Computed values

Formula, Space group, Functional, Mixing energy relative to AgAlSe2 and AgGaSe2 in the P3m1 structure [meV per atom]
GaAl2Ag3Se6, "P31m, No. 157", HSE06 hybrid DFT, 0.505